DFT results

Calculations on the gas-phase dissociative electron attachment e⁻ + cyclopentanone → C5H7O (SMILES O=C1[CH]CCC1) + H⁻ with B2GP-PLYP-D3(BJ)//ωB97X-D3(BJ) (remark: not checked against measurements) yield a 0 K thermochemical threshold energy of 3.32 eV.